| formula | space group | system | theory | remark | result | measured |
|---|---|---|---|---|---|---|
| Sr2MgAg | Fm-3m | Ba substituting for Sr, 1 in 16 | PBEsol | - | substitution energy E<sub>sub</sub> 0.0 eV | - |
| Fe6MnCo2 | R-3 | - | LDA | doubtful: it includes the strain energy of another functional's geometry | ΔE<sub>mix</sub> vs. P-3m1 Fe<sub>2</sub>Co and P-3m1 Fe<sub>2</sub>Mn 12.05 meV per atom | - |
| (100) NiSi<sub>2</sub>P<sub>3</sub> surface | Imm2 | film thickness 7.0 Å | r2SCAN | doubtful: the gap is so narrow that the bands may be crossed or inverted | calculated band gap 0.1 eV | - |
| Rb<sub>2</sub>CrH<sub>5</sub> | P4/mmm | V<sub>Rb</sub><sup>×</sup>, calculated in a cell of 32 atoms | r²SCAN+rVV10 | not the ground state | net magnetic moment of the simulation cell (spin only) 11 μB; largest on-site spin moment 2.206 μB | - |
| ordered In<sub>0.4</sub>Ga<sub>0.4</sub>Al<sub>0.2</sub>As | I-4m2 | Mg<sub>In</sub>, 1 out of 6 | PBEsol | doubtful: it relaxed to a cell whose proportions differ from the given one's by over 8% | calculated largest energy gap near the Fermi level 0.342 eV; calculated energy gap between occupied and unoccupied states 0.000 eV | - |
| Ni<sub>7</sub>Cu<sub>5</sub> | Pmm2 | Al<sub>Ni</sub> (site 3 of 5), 1 out of 21 | PBEsol | - | density of states within about 0.4 eV of the Fermi energy 1.193 states/eV per atom; spin polarization near the Fermi level -26.68 %; largest on-site spin moment 0.357 μB | - |
| (0001) Hf<sub>3</sub>ZrIn<sub>3</sub> surface | P6<sub>3</sub>/m | film thickness 5.0 Å | r2SCAN | - | workfunction 4.1 eV | - |
| Y<sub>3</sub>Sb<sub>2</sub>S | P-3m1 | - | N12 | - | density of states within about 0.4 eV of the Fermi energy 0.310 states/eV per atom | - |
| Pt3In2 | P63/mmc | Sn substituting for In (site 1 of 3), 1 in 16 | AM05 | - | density of states within about 0.4 eV of the Fermi energy 0.228 states/eV per atom | - |
| ordered Co<sub>3</sub>Al<sub>3.5</sub>Ga<sub>0.5</sub> | Pm | - | r²SCAN+rVV10 | doubtful: it includes the strain energy of another functional's geometry | E<sub>form</sub> -0.4 eV per atom | - |
| kyanite (Al<sub>2</sub>SiO<sub>5</sub>) | - | Au<sub>Al</sub> (site 4 of 4), 1 out of 8 | DD-r²SCANH | doubtful | calculated largest energy gap near the Fermi level 4.075 eV | undoped Al2SiO5 (kyanite, P-1): band gap = 9.4 eV (300 K, normal-incidence specular reflectance) |
| Ga3AlP3Sb | Pmm2 | neutral P-on-Sb antisite, 32-atom cell | HSE06 | - | calculated largest energy gap near the Fermi level 1.456 eV; calculated energy gap between occupied and unoccupied states 1.456 eV | - |
| Zr<sub>4</sub>NiGa | I422 | - | HSE06 | doubtful: it includes the strain energy of another functional's geometry | E<sub>form</sub> -0.4 eV per atom | - |
| WPt<sub>6</sub>Ag | P4/mmm | Li<sub>Ag</sub>, 1 out of 4 | PBEsol | - | density of states within about 0.4 eV of the Fermi energy 0.676 states/eV per atom | - |
| hexagonal Ho<sub>2</sub>O<sub>3</sub> | - | - | HISS | not the ground state | calculated band gap 6.2 eV | Ho2O3 (Ia-3): band gap = 5.42 eV |
| NbW<sub>2</sub>AlN<sub>4</sub> | Pm | V<sub>N</sub><sup>×</sup> (site 2 of 4), calculated in a cell of 32 atoms | HSE06 | - | density of states within about 0.4 eV of the Fermi energy 0.207 states/eV per atom | - |